First-principles data

CaInCrF6 (P312) by DFT-LDA -> electron band mass 2.23 mₑ
YSc<sub>2</sub>N<sub>3</sub> (Cmcm) by HSE -> electron band mass 0.25 mₑ
Cs2ZrBr5I (I4mm) by r2SCAN+rVV10 (remark: doubtful) -> electron band mass 1.62 mₑ
MgCd2ZnO4 (Imma) by r2SCAN+rVV10 -> electron band mass 0.20 mₑ
YSbV2O8 (I-4m2) by r2SCAN+D3(BJ)-ATM -> electron band mass 1.54 mₑ
LiCsH<sub>2</sub> (R3m) by mBEEF -> electron band mass 0.66 mₑ
Cu<sub>2</sub>YLaO<sub>2</sub>Te<sub>2</sub> (P4mm) by HSE -> electron band mass 1.35 mₑ
MgYNO (P4/mmm) by SCAN -> electron band mass 0.30 mₑ
PdV<sub>2</sub>CaO<sub>8</sub> (P-3) by TASK (remark: doubtful) -> electron band mass 2.99 mₑ
Tl<sub>2</sub>GeClBr<sub>3</sub> (Immm) by GGA-PBEsol -> electron band mass 0.14 mₑ
Al4BiAsSb2 (R3m) by r²SCAN -> electron band mass 0.10 mₑ
AlZnScO<sub>4</sub> (R3m) by mTASK -> electron band mass 0.48 mₑ